Simulation summary

r2SCAN-L gives HfZrO4 (Cmmm) (+1% biaxial strain in the (100) plane) a calculated band gap of 3.74 eV.
vdW-DF3-opt1 gives Ag$_{3}$NbS$_{2}$TeSe (Cm, no. 8) (-1% isotropic strain within the (001) plane) a calculated band gap of 1.26 eV.
M06-2X predicts that Gd$_{3}$CuO$_{6}$ (P$\bar{1}$, no. 2) has a calculated band gap of 5.05 eV.
DD-PBE0 gives InAlPAs (R3m, no. 160) (+3% (0001) biaxial strain, out-of-plane dimension fixed) a calculated band gap of 1.28 eV.
r2SCAN predicts that Hf2ZnN (R-3m) (-2.4% biaxial strain in the (0001) plane) has a calculated band gap of 0.00 eV.
BEEF-vdW gives Zr$_{2}$Pd$_{4}$ZnAl (P$\bar{3}$m1, no. 164) a calculated band gap of 0.00 eV.
r2SCAN predicts that MgSn$_{4}$Se$_{5}$ (C2/m, no. 12) (lattice fixed to that of MgPb$_{4}$Se$_{5}$) has a calculated band gap of 0.34 eV.
HSE12s predicts that AlB$_{3}$N$_{3}$P (R3m, no. 160) has a calculated band gap of 0.00 eV.